Computed values

- Rb7Br9 in P2/m: r²SCAN density 3.26 g/cm³, energy above competing phases 9 meV/atom, cohesive energy 2.82 eV/atom
- VMgO2 in R-3m: r2SCAN+U density 4.61 g/cm³
- Th3Bi2O8I2 in I4mm: r2SCAN+rVV10 density 8.81 g/cm³, energy above competing phases 114 meV/atom, cohesive energy 6.20 eV/atom
- Fe2Sr4O7 in C2/m: r2SCAN+U density 5.14 g/cm³, energy above competing phases 26 meV/atom
- Al6Pt5Lu3 in I4/mmm: r²SCAN density 11.18 g/cm³, energy above competing phases 131 meV/atom, cohesive energy 5.56 eV/atom, states at Fermi level 0.44 per eV per atom
- WCs2O3Te in Cmc21: r2SCAN+rVV10 density 4.94 g/cm³, energy above competing phases 40 meV/atom, cohesive energy 4.95 eV/atom
- GaPtPa in F-43m: r²SCAN density 12.14 g/cm³, energy above competing phases 107 meV/atom, cohesive energy 5.78 eV/atom, states at Fermi level 0.27 per eV per atom
- AlAuMn4 in P4/mmm: r²SCAN density 8.16 g/cm³, energy above competing phases 27 meV/atom, cohesive energy 3.58 eV/atom, states at Fermi level 0.25 per eV per atom
- TlI in F-43m, non-spin-polarized: r²SCAN density 4.49 g/cm³, cohesive energy 2.28 eV/atom [experiment: TlI (Cmcm): cohesive energy = 2.1 eV per atom; TlI (phase not stated): density = 7.1 g/cm³ (one of two forms listed, form not named)]
- ReOs3B in P-3m1: r²SCAN density 20.26 g/cm³, energy above competing phases 50 meV/atom, cohesive energy 7.75 eV/atom, states at Fermi level 0.48 per eV per atom
- Co2Ba2CsF9 in R3m: r²SCAN density 5.44 g/cm³, energy above competing phases 10 meV/atom, cohesive energy 4.77 eV/atom
- Pd2PbO6 in P-31m: r2SCAN+rVV10 density 8.16 g/cm³, energy above competing phases 5 meV/atom, cohesive energy 3.91 eV/atom
- PbGd2Se4 in Fd-3m: r²SCAN density 6.13 g/cm³, cohesive energy 4.68 eV/atom
- HfNi2IrB2 in P6222: r²SCAN density 13.02 g/cm³, energy above competing phases 23 meV/atom, cohesive energy 6.52 eV/atom, states at Fermi level 0.28 per eV per atom
- Ni5Sr2O12 in C2/m: r2SCAN+rVV10 density 4.86 g/cm³, cohesive energy 4.77 eV/atom
- LaU2Sb3S3 in P4/nmm: r²SCAN density 7.83 g/cm³, energy above competing phases 3 meV/atom, cohesive energy 4.96 eV/atom, states at Fermi level 0.39 per eV per atom